Calculations on B4C3 (space group P63/m) with DFT (r2SCAN) yield a volume of 7.8 Å³/atom.
Calculations on La3Sb (space group Pm-3m) with DFT (PBE) yield a density of 7.12 g/cm³, an energy above competing phases of 57 meV/atom, a cohesive energy of 4.47 eV/atom and a states at Fermi level of 1.22 per eV per atom.